Simulation summary

We ran r2SCAN+D3(BJ) on triclinic C24H20ClNO2Se2 (space group P-1) and found that its softest optical mode frequency at q = 0 (negative if unstable) is 24.37 cm^-1.
When triclinic C16H22O8 (space group P-1) is calculated with rVV10, the softest optical mode frequency at q = 0 (negative if unstable) is 49.07 cm^-1.
When LaCu2BiO2Se2 (space group P4mm) is calculated with MACE-MPA-0 (machine-learned potential), the softest optical mode frequency at q = 0 (negative if unstable) is 27.40 cm^-1.
We ran PET-OMat-S (machine-learned potential) on cubic Sc2IrZn (space group Fm-3m) and found that its softest optical mode frequency at q = 0 (negative if unstable) is 90.15 cm^-1.
We ran SevenNet-l3i5 (machine-learned potential) on K3NbO4 (space group I-42m) and found that its softest optical mode frequency at q = 0 (negative if unstable) is 84.78 cm^-1.
We ran PBEsol on FrAg2CuSe2 (space group C2/m) and found that its softest optical mode frequency at q = 0 (negative if unstable) is 40.42 cm^-1.
When SrPbZnSb2 (space group Cmc21) is calculated with PET-MAD-S 1.6 (machine-learned potential), the softest optical mode frequency at q = 0 (negative if unstable) is 38.66 cm^-1.
When tetragonal Co2NiPd (space group P4/nmm) is calculated with PBEsol, the softest optical mode frequency at q = 0 (negative if unstable) is 79.14 cm^-1.
When Tl2CrFCl3 (space group Immm) is calculated with PBEsol (remark: doubtful: it relaxed to a cell whose proportions differ from the given one's by over 8%), the softest optical mode frequency at q = 0 (negative if unstable) is 25.84 cm^-1.
When monoclinic ordered MgSnP1.5Sb0.5 (space group C2) is calculated with MACE-MPA-0 (machine-learned potential), the softest optical mode frequency at q = 0 (negative if unstable) is 66.70 cm^-1.
When Ba3LaAu4 (space group P4/mmm) is calculated with PET-OMat-S (machine-learned potential), the softest optical mode frequency at q = 0 (negative if unstable) is 17.83 cm^-1.
We ran PET-OMat-S (machine-learned potential) on tetragonal Ni6AlTe2 (space group I4mm) and found that its softest optical mode frequency at q = 0 (negative if unstable) is 74.08 cm^-1.